Task: estimate the r2SCAN result for trigonal K<sub>2</sub>PtC<sub>2</sub> (P-3m1, trigonal) (temperature: 600 K).
Answer: cubic forces at classical thermal displacements percent of harmonic 24, four phonon percent of heat carrying phonons scattering 33 and tunnelling percent of conductivity 5

Q: What does r2SCAN+rVV10 give for xilingolite (Pb<sub>3</sub>Bi<sub>2</sub>S<sub>6</sub>) (temperature: 300 K)?
A: The cubic forces at classical thermal displacements percent of harmonic is 22, the four phonon percent of heat carrying phonons scattering is 15 and the tunnelling percent of conductivity is 42.